{"compound": "BaSrLaWO6", "space_group": "P-1", "method": "r2SCAN+U", "incompressibility [GPa]": 129}
{"compound": "MoCoAs", "space_group": "Pnma", "method": "r²SCAN", "mean atoms-in-molecules (AIM) basin volume for Mo [Å^3]": 14.2, "mean atoms-in-molecules (AIM) basin volume for Co [Å^3]": 10.8, "mean atoms-in-molecules (AIM) basin volume for As [Å^3]": 14.8}
{"compound": "Mo2Ni3Pt4", "space_group": "C2/m", "method": "r²SCAN", "absorption cross section per unit volume of a small sphere in water from 400 to 700 nm [μm²/μm³]": 6.8, "absorption cross section per unit volume of a small sphere in water from 700 to 1350 nm [μm²/μm³]": 2.5}
{"compound": "Y2IrSn", "space_group": "P2_1/m", "method": "r²SCAN", "R at λ = 450 nm [%]": 40, "R at λ = 550 nm [%]": 46, "R at λ = 633 nm [%]": 51, "R at λ = 650 nm [%]": 52}
{"compound": "α-Li7VN4", "method": "HSE", "theoretical E_gap [eV]": 3.5}
{"compound": "ScTiRu2", "space_group": "Fm-3m", "method": "r²SCAN", "incompressibility [GPa]": 191}
{"compound": "Y3Pt4Ge6", "space_group": "P2_1/m", "method": "r²SCAN", "stiffness matrix element C44 [GPa]": 33.4, "stiffness matrix element C55 [GPa]": 45.3, "stiffness matrix element C66 [GPa]": 48.5, "stiffness matrix element C15 [GPa]": -0.7, "stiffness matrix element C25 [GPa]": 0.2, "stiffness matrix element C35 [GPa]": 0.3}
{"compound": "YCuGa2Al", "space_group": "I-4m2", "method": "r²SCAN", "electric field gradient (EFG) V_zz at yttrium nuclei [×10²¹ V/m²]": 3.11, "η_Q(Y)": 0.00, "electric field gradient (EFG) V_zz at copper nuclei [×10²¹ V/m²]": -1.65, "η_Q(Cu)": 0.00, "magnitude of e²qQ/h at the Cu site [MHz]": 8.75, "max. NQR freq. (Cu) [MHz]": 4.38}
{"compound": "Ac3Cu2RhO9", "space_group": "C2/m", "method": "r2SCAN shifted to the HSE06 gap", "theoretical optical absorption onset relative to E_g [eV]": 0.03, "direct-transition absorption onset at α = 10 × 10⁴ cm⁻¹ [eV]": 1.28, "direct-transition absorption coefficient α(589 nm) [per μm]": 61, "ideal PCE at 0.5 μm absorber thickness (direct transitions only) [%]": 32.2}
{"compound": "Ba2NiRuGa6", "space_group": "R-3m", "method": "r²SCAN", "electric field gradient (EFG) V_zz at gallium nuclei [×10²¹ V/m²]": -12.8, "η_Q(Ga)": 0.13, "magnitude of e²qQ/h at the Ga site [MHz]": 53.1, "max. NQR freq. (Ga) [MHz]": 26.6}
{"compound": "K3Cd2PuO6", "space_group": "C2/m", "method": "HSE", "theoretical E_gap [eV]": 2.9}
{"compound": "LiHfCoSn", "space_group": "F-43m", "method": "r²SCAN", "Sn 5p electron count per atom (filled states)": 3.3, "DOS-weighted average of E − E_VBM over occupied Sn 5p states [eV]": -3.00}